| Formula | Space group | Case | Method | Remark | Result | measured |
|---|---|---|---|---|---|---|
| Ag₂RbPS₄ | I4̄2m | - | r2SCAN | - | directionally averaged hole effective mass (harmonic mean) 0.614 mₑ | - |
| ZnSc2SeS3 | Cm | on the lattice of ZnGa2SeS3 | r2SCAN | - | calculated direct gap E_g,dir 2.091 eV | - |
| Sr₂NiCuSb₂ | P6̄m2 | - | HSE06 | - | cell volume per atom 25.8 Å³/atom | - |
| Ag₂CdGeSe₃Te | Cm | - | r2SCAN | - | smallest first-neighbour distance of tellurium 2.600 Å; longest Te–neighbour distance in the first coordination sphere 2.836 Å | - |
| KNa₂PO₃S | Cm | (001) biaxial strain, ε = -1.5% | DD-RSH-CAM | - | calculated direct gap E_g,dir 7.813 eV | - |
| SrPd₂Ga | R3̄m | - | PBEsol | - | (ρλ)_avg over directions 11.24 10⁻¹⁶ Ω m²; resistivity–mean free path product in the basal plane 8.650 10⁻¹⁶ Ω m²; product of resistivity and electron mean free path along the c direction 28.11 10⁻¹⁶ Ω m²; Poisson's ratio (Voigt–Reuss–Hill average) 0.318; v_L (polycrystal) 3.695 km s⁻¹; aggregate shear-wave velocity V_S 1.909 km s⁻¹ | - |
| Sn5S2Se2Te | R3m | - | r2SCAN | doubtful: the gap is so narrow that the bands may be inverted | electron band mass 0.15 mₑ | - |
| Fe3PtN | Pm-3m | - | r2SCAN | doubtful; without LO-TO splitting | maximum zone-center phonon frequency (no LO-TO splitting) 673 cm⁻¹ | - |
| Ti3In2Al | P4/mmm | - | MACE-MPA-0 (machine-learned potential) | - | C44 91.14 GPa; Poisson's ratio (Voigt–Reuss–Hill average) 0.259; v_L (polycrystal) 5.494 km s⁻¹; aggregate shear-wave velocity V_S 3.132 km s⁻¹; Debye temperature from elastic constants 394.9 K | - |
| Sc2AlF9 | P-3m1 | -2.4% biaxial strain in the (0001) plane, other dimensions held | PBEsol | - | softest optical mode frequency at q = 0 (negative if unstable) -59.51 cm⁻¹; mean electronic dielectric constant ε_∞ 2.169; polarization-averaged long-wavelength refractive index 1.473; linear birefringence (e-ray index minus o-ray index) 0.010 | - |
| Al₄SnO₈ | C2/m | - | PBEsol | - | electron band mass 0.40 mₑ | - |
| Al₂B | P3̄m1 | - | LDA | - | near-Fermi-level density of states (DOS, window half-width ≈ 0.2 eV) 0.418 states/eV per atom; mean Fermi velocity ⟨v_F⟩ 8.814 10⁵ m/s | - |
| B-vanadium(V) oxide | - | (010) biaxial strain, ε = +4.5% | r2SCAN | - | ε_s 156.4 | unstrained V2O5 (Pmmn): static permittivity = 14 |
| lanthanum tungsten nitride | P2₁/m | - | PBEsol | - | shear modulus (VRH average) 44.22 GPa; Young's modulus E in the Hill approximation 115.5 GPa; Poisson's ratio (Voigt–Reuss–Hill average) 0.307; v_L (polycrystal) 4.634 km s⁻¹; aggregate shear-wave velocity V_S 2.448 km s⁻¹ | - |
| Cs₂Ba₂AsSb | P4mm | at 1 GPa | PBEsol | without LO-TO splitting | maximum zone-center phonon frequency (no LO-TO splitting) 126 cm⁻¹ | - |
| SrMg₂As₂O₈ | R3̄ | - | MACE-MPA-0 (machine-learned potential) | without LO-TO splitting | maximum zone-center phonon frequency (no LO-TO splitting) 857 cm⁻¹ | - |
| ScAuO₂ | R3̄m | - | HSE06 | - | calculated direct gap E_g,dir 3.029 eV | - |
| InGa₂AlSb₄ | R3m | - | r2SCAN | - | E_f -0.22 eV atom⁻¹ | - |
| Sr2Ge4Sb3As | Cm | - | PET-OMAD-S (machine-learned potential) | - | shear modulus (VRH average) 27.74 GPa; Young's modulus E in the Hill approximation 69.08 GPa; Poisson's ratio (Voigt–Reuss–Hill average) 0.245; v_L (polycrystal) 3.799 km s⁻¹; aggregate shear-wave velocity V_S 2.207 km s⁻¹; Debye temperature from elastic constants 244.8 K | - |
| CdMg₃SeTe₃ | Amm2 | - | r2SCAN+SOC | - | cell volume per atom 32.3 Å³/atom | - |
| Na₂LiTaO₄ | Cm | - | PBEsol | - | Debye temperature from elastic constants 371.5 K | - |
| POF | P2₁ | - | r2SCAN+D3(BJ) | - | softest optical mode frequency at q = 0 (negative if unstable) 78.91 cm⁻¹ | - |
| Ga₂Se₂Te | I4₁md | (110) biaxial strain, ε = -1.5% | PET-MAD-S 1.6 (machine-learned potential) | without LO-TO splitting | maximum zone-center phonon frequency (no LO-TO splitting) 287 cm⁻¹ | - |
| TiRh₅ | Cmmm | - | HISS | - | Debye temperature from elastic constants 507.4 K | - |
| B2 cobalt monosilicide | - | - | WC | - | near-Fermi-level density of states (DOS, window half-width ≈ 0.2 eV) 0.897 states/eV per atom; mean Fermi velocity ⟨v_F⟩ 2.544 10⁵ m/s; spin polarization around the Fermi energy -56.07 %; largest local magnetic moment (spin contribution) 0.519 μB | - |
| AlGaSb2O8 | P2 | -0.5% biaxial strain in the (001) plane | PBEsol | - | softest optical mode frequency at q = 0 (negative if unstable) 167.9 cm⁻¹; mean electronic dielectric constant ε_∞ 4.440; polarization-averaged long-wavelength refractive index 2.107 | - |
| Pt₃S₄O₂ | R3 | - | rVV10 | - | directionally averaged hole effective mass (harmonic mean) 0.853 mₑ; shear modulus (VRH average) 38.29 GPa; Young's modulus E in the Hill approximation 94.78 GPa; frequency of the highest optical mode at Γ in the computed cell 403.4 cm⁻¹; mixing energy relative to PtO₂ and PtS₂ in the P3̄m1 structure 48.11 meV atom⁻¹; Poisson's ratio (Voigt–Reuss–Hill average) 0.238 | - |
| Sr₂BeN₂ | I4/mmm | - | HSE06 | - | calculated energy gap 1.84 eV | - |
| NaZn₂AlTe₄ | I4̄2m | - | HISS | - | softest optical mode frequency at q = 0 (negative if unstable) 45.60 cm⁻¹ | - |
| BaAu₂Cu₃ | P6/mmm | - | PBEsol | - | cell volume per atom 18.5 Å³/atom | - |
| Zr₂AuZn | P4/mmm | - | AM05 | - | calculated energy gap 0.00 eV | - |
| Cs₃RbAs₄H₄ | P1 | at 3 GPa | PBEsol | - | cell volume per atom 22.4 Å³/atom | - |